DFT results

When the point defect Sn_As (next to 1 As and 5 In) in As2GaIn (Amm2, No. 38) (on 1 of 24 sublattice sites) is calculated with optPBE-vdW, the N(E) within ~0.4 eV of EF is 0.332 states/eV per atom.
We ran DFT-r2SCAN on the point defect Vac_Co⁰ (site 2 of 3) in Al6Co3RhRu2 (Pm, No. 6) (supercell of 36 atoms) and found that its N(E) within ~0.4 eV of EF is 0.349 states/eV per atom.
When the point defect Pb_In in InPd7 (Fm-3m, No. 225) (on 1 of 4 sublattice sites) is calculated with optB88-vdW, the N(E) within ~0.4 eV of EF is 1.187 states/eV per atom.
When a neutral Se vacancy in Ta4CuTe4Se4 (F-43m) (52-atom cell) is calculated with TM, the N(E) within ~0.4 eV of EF is 0.646 states/eV per atom.
When Ta3Si (P1) is calculated with BEEF-vdW, the N(E) within ~0.4 eV of EF is 0.660 states/eV per atom.
When the point defect Ga_Y⁰ (next to 1 Ga, 12 Ni and 3 Y) in GaNi8Y3 (Cm, No. 8) (supercell of 36 atoms) is calculated with r2SCAN+SOC, the N(E) within ~0.4 eV of EF is 0.767 states/eV per atom.
When Al6C18Ta23Ti (P31m, No. 157) is calculated with DFT-PBEsol, the N(E) within ~0.4 eV of EF is 0.293 states/eV per atom.
We ran LDA+U on Cd substituting for Cu in Ni3CuO (Pm-3m) (1 in 8) and found that its N(E) within ~0.4 eV of EF is 0.513 states/eV per atom.
We ran optB88-vdW on As substituting for Si in Ta4SiSe8 (F-43m) (1 in 4) and found that its N(E) within ~0.4 eV of EF is 0.545 states/eV per atom.
When HfMg4Pb2Zr (P4/mmm, No. 123) is calculated with rMGGAC, the N(E) within ~0.4 eV of EF is 0.428 states/eV per atom.
When Co substituting for Ni in B20 NiSi (P213) (12.5% Co) is calculated with DFT-HSE06, the N(E) within ~0.4 eV of EF is 0.206 states/eV per atom.
When the point defect Vac_Mg⁰ (13-fold site) in Ag2CuMg4 (R-3m, No. 166) (supercell of 28 atoms) is calculated with r2SCAN+SOC, the N(E) within ~0.4 eV of EF is 0.320 states/eV per atom.
We ran optB88-vdW on 2H-S2Ta and found that its N(E) within ~0.4 eV of EF is 0.646 states/eV per atom.
We ran DFT-r2SCAN on neutral U on the Zn site in ZnNi4U (F-43m, no. 216) (24-atom cell) and found that its N(E) within ~0.4 eV of EF is 0.971 states/eV per atom, its spin polarisation of the electronic states near the Fermi level is 19.24 %, its net spin magnetic moment per cell is 9.96 μ_B and its maximum atom-resolved spin moment is 1.552 μ_B.
We ran DFT-PBEsol on vanadium substituting for Mn (5-fold site) in eta-Mn3N2 (with 6.67% vanadium) (remark: not the ground state; doubtful) and found that its N(E) within ~0.4 eV of EF is 0.792 states/eV per atom, its spin polarisation of the electronic states near the Fermi level is -11.90 %, its net spin magnetic moment per cell is 29.15 μ_B and its maximum atom-resolved spin moment is 2.403 μ_B.
We ran SOGGA11 on the point defect Mo_Ru (site 1 of 2) in Ba4LaO12Ru3 (R-3m, No. 166) (on 1 of 6 sublattice sites) (remark: not the ground state) and found that its N(E) within ~0.4 eV of EF is 0.421 states/eV per atom, its spin polarisation of the electronic states near the Fermi level is -41.02 %, its net spin magnetic moment per cell is 7.445 μ_B and its maximum atom-resolved spin moment is 1.170 μ_B.